{"compound": "O vacancy near the amorphous-Al₂O₃/bixbyite-In₂O₃(001) interface", "system": "site in bixbyite In₂O₃, depth 4.7 Å, origin at interface 1", "method": "HSE06", "remark": "one site in one model; shallow levels aren't counted", "stable charge state with the Fermi level at the valence band maximum of bixbyite In₂O₃ [e]": 2, "q_stable (EF = E_CBM of bixbyite In₂O₃) [e]": 1}